Calculated properties

Formula; Space group; Theory; Result
C3Hf8In2N3; P-3m1, #164; r2SCAN; "2p orbital population per C atom (occupied states) 3.3; mean energy of the filled carbon 2p states measured from the Fermi level -3.46 eV; 2p orbital population per N atom (occupied states) 4.1; mean energy of the filled nitrogen 2p states measured from the Fermi level -5.94 eV"
intermetallic NiCuZn2; P4/mmm, #123; r2SCAN; "Im ε_inter at ħω = 0.5 eV 45; Im ε_inter at ħω = 0.75 eV 27; Im ε_inter at ħω = 1 eV 19; Im ε_inter at ħω = 1.25 eV 14; Im ε_inter at ħω = 1.5 eV 13; Im ε_inter at ħω = 2 eV 9.2"